Calculated properties

Task: estimate the DD-PBE0 on HSE06 geometries result for the H-Ta pair (H$_{\mathrm{i}}$–Ta$_{\mathrm{Hf}}$) in baddeleyite-type HfO$_2$ (charge -1, spin 1/2, about C1 symmetry, nucleus: Hf with 7 O at 2.01 to 2.28 Å, 3.9 Å from the atom with the most spin).
Answer: Voronoi spin population of the atom 0.007 electrons